DFT results

- outward diffusion of N at the Si-terminated ZrSi2(021) surface, axes c < a < b, the most weakly bound atom of an adsorbed layer of 9.8 N atoms/nm² (6 per cell), with the others left on the surface, from its most stable site up to 2.58 Å deep to that on the surface: BEEF-vdW on rescaled rev-vdW-DF2 geometries (remark: not checked against measurements; the layer reconstructs the surface, and other reconstructions may be lower; metastable, as a structure with one of the layer's atoms under the surface lies lower; not the effective barrier, as the route passes a lower minimum that would trap the atom) transition-state energy relative to the initial state, excluding zero-point energy 0.29 eV
- inward diffusion of B at the Si-terminated hexagonal MoSi2(10-11) surface, 1.4 B atoms/nm², from its most stable site up to 2.15 Å deep to that 2.15 to 4.3 Å deep: r2SCAN+rVV10 on rescaled rev-vdW-DF2 geometries (remark: not checked against measurements; the saddle leads to a state with a displaced host atom; not the effective barrier, as the route passes a lower minimum that would trap the atom) transition-state energy relative to the initial state, excluding zero-point energy 1.45 eV
- outward migration of atomic fluorine at the scandium-terminated (010) surface of ScSi, axes c < a < b, the most weakly bound atom of an adsorbed layer of 10.3 F atoms/nm² (6 per cell), with the others left on the surface, from its most stable site up to 2.15 Å deep to that on the surface: RPBE on rescaled rev-vdW-DF2 geometries (remark: not checked against measurements; metastable, as a structure with another adatom moved lies lower; the saddle leads to a state with another adatom moved; not the effective barrier, as the route passes a lower minimum that would trap the atom) transition-state energy relative to the initial state, excluding zero-point energy -0.02 eV